Computed values

Pt2Co3Ni3 (C2/m) was studied in r2SCAN meta-GGA, where its average DOS within approximately ±0.4 eV of the Fermi level equals 0.896 states/eV per atom, its spin polarisation near the Fermi level equals -68.82 % and its maximum site-projected spin moment equals 1.976 Bohr magnetons.